First-principles data

[r2SCAN+rVV10] CoMo3Sb4O4F36 (P1): formation energy = -2.4 eV/atom
[r2SCAN] La2AlGe2 (#15): formation energy = -0.8 eV/atom